formula, space group, method, result
trigonal ordered Mg₀.₂₅Zn₀.₇₅S, "P3m1, No. 156", GGA-PBEsol, formation enthalpy -0.97 eV per atom
tetragonal RuCo₂NiSi₈, "P4/mmm, No. 123", GGA-PBEsol, V/N 13.2 Å³ per atom